compound  symmetry  case  functional  result
AlTa2C  P63/mmc  substitutional vanadium on the aluminum site  optB86b-vdW on r2SCAN geometries  V magnetic moment 0 μB
Nb4N3  I4/mmm  substitutional vanadium on the niobium site, most stable of the symmetry-inequivalent sites  RPBE on r2SCAN geometries  V magnetic moment 0.56 μB
titanium trialuminide (TiAl3)  I4/mmm  vacancy-mediated vanadium diffusion, from substitutional V on the Al sublattice plus an Al vacancy, the most stable pair having V on an Ti site  RPBE on r2SCAN geometries  magnetic moment of V in the lowest-energy state 0 μB